Simulation summary

substitutional Zn at the In site with added H near the interface between amorphous Al₂O₃ and bixbyite In₂O₃(001), 3.9 Å into the bixbyite In2O3 from interface 1 by HSE06 (remark: one site in one model; this method missed its lab check) → position of the +2/0 defect level above the bixbyite In₂O₃ valence band maximum 0.52 eV